{"compound": "amorphous InGaZnO4 of low density (4.75 g/cm³)", "system": "O vacancy holding one H (charge 0; as H on metal; the missing O was bonded to 1 In, 1 Ga and 1 Zn; nearest metals In at 1.7 Å, Zn at 2.2 Å, Zn at 3.2 Å, In at 3.4 Å and Ga at 3.4 Å)", "method": "HSE06 on r2SCAN geometries", "remark": "not checked against measurements; a learned potential made the glass; this form is never the stable one in HSE06", "standard deviation of the whole ESR pattern from In, Ga and H hyperfine splittings [mT]": 597.3, "standard deviation of the whole ESR pattern from In, Ga and H hyperfine splittings (without the nucleus that adds most) [mT]": 12.0, "participation ratio of the spin (as a share of a cell of about 170 atoms)": 0.021}